First-principles data

HSE06 predicts that the point defect Ag_Al in D0c Pt₃Al (site fraction 1/8) has a density of electronic states g(E) within roughly 0.4 eV on either side of the Fermi level of 0.527 states/eV per atom.